DFT results

- monoclinic (P21/c) Hf0.5Zr0.5O2 with S on 3.12% of the anion sites, stress-free, one quasi-random Hf16Zr16O62S2 cell: DFT-LDA (remark: not checked against measurements) E − E_Pca2_1 -51.7 meV per formula unit
- antipolar orthorhombic (Pbca) ZrO2 with In on 3.12% of the cation sites and Nb on 3.12% of the cation sites, stress-free, one quasi-random Zr30InNbO64 cell: r²SCAN (remark: not checked against measurements) E − E_Pca2_1 -9.7 meV per formula unit
- t-phase ZrO₂ (P42/nmc) with 12.5% Ga (cation-site basis) and 3.12% compensating O vacancies (O-site basis), stress-free, one quasi-random Zr28Ga4O62 cell: r²SCAN (remark: the same calculation in r2SCAN+rVV10 missed its lab check; the polar phase is strongly distorted; the tetragonal cell is distorted, and is tetragonal only on average) E − E_Pca2_1 -32.6 meV per formula unit
- ZrO₂:Y (tetragonal P42/nmc, 6.25 cat.% Y, compensating V_O at 1.56% of O sites, dopants sequentially filling adjacent cation planes ⊥ polar-phase c axis), stress-free, Zr30Y2O63 cell: HSE06 on r2SCAN+rVV10 geometries (remark: the same calculation in r2SCAN+rVV10 missed its lab check) E − E_Pca2_1 4.8 meV per formula unit